## Be4HfZr in C2/m
LAK results
remark: doubtful: it includes the strain energy of another functional's geometry
energy of mixing from Be2Hf and Be2Zr in the P6/mmm structure: 1.713 meV/atom